DFT-r2SCAN predicts that La4PtCu3 intermetallic [Pmm2, #25] has an incompressibility of 57 GPa. SevenNet-0+D3(BJ) (machine-learned potential) gives Zn2CdHgTe4 (zinc cadmium mercury telluride) [I-42m, #121] an incompressibility of 46 GPa. DFT-PBEsol gives AgIrAu10 intermetallic [P-1, #2] an incompressibility of 180 GPa. DFT (LDA) gives RbCuH2 (rubidium copper hydride) [Fd-3m, #227] an incompressibility of 48 GPa. DFT-PBEsol predicts that SrPtAl2Si (strontium platinum aluminum silicide) [I4mm, #107] has an incompressibility of 93 GPa. PET-MAD-S 1.6 (machine-learned potential) gives TlInF3 [C2/m] an incompressibility of 29 GPa. PET-OMAD-S (machine-learned potential) gives AgNbS3 (silver niobium sulfide) [Cmcm, #63] an incompressibility of 92 GPa. DFT-r2SCAN predicts that Y4Ga2Sn3Ge (yttrium gallium tin germanide) [Cm, #8] has an incompressibility of 70 GPa.